Simulation summary

Crystal, Symmetry, System, Functional, Result
monoclinic TaBiV2O10, Pm, on the lattice of TaNbV2O10, PBE, mean distance to the nearest neighbour 1.814 Å; mean distance from the Bi site to its 6 nearest neighbours 2.088 Å
rhombohedral LaYAl2O6, R32, "-1.5% biaxial strain in the (0001) plane, other dimensions held", PBE, mean distance to the nearest neighbour 1.982 Å; shortest distance from O to its first shell of neighbours 1.886 Å; longest distance from O to its first shell of neighbours 1.907 Å
tetragonal WMoC, I-4m2, "+1.6% uniaxial strain along [110], other dimensions held", PBEsol, mean distance to the nearest neighbour 2.069 Å; shortest distance from W to its first shell of neighbours 2.052 Å; longest distance from W to its first shell of neighbours 2.154 Å
monoclinic PtPd3SiGe3, Pm, "+2% biaxial strain in the (001) plane, other dimensions held", PBE, mean distance to the nearest neighbour 2.518 Å; shortest distance from Ge to its first shell of neighbours 2.541 Å; longest distance from Ge to its first shell of neighbours 3.078 Å